Simulation summary

[B3LYP] Cs₂La₂SnPbF₁₂ [No. 143]: calculated VBM–CBM gap = 5.92 eV
[TM] Pt5Ag7 [Pm]: average DOS within approximately ±0.4 eV of the Fermi level = 0.488 states/eV per atom
[r2SCAN+D3(BJ)] Zr₂TiVS₈ [No. 164], neutral titanium-on-zirconium antisite defect (Ti_Zr), 36-atom cell, μi = μi(pure element) (remark: doubtful: the cells may differ in a second way, such as a distortion that only some of them made, so their differences needn't come from the stated change): energy of formation = 0.66 eV
[WC] SrRuFeO₆ (112̄0) [No. 149], d_slab = 10.1 Å (remark: doubtful): workfunction = 5.44 eV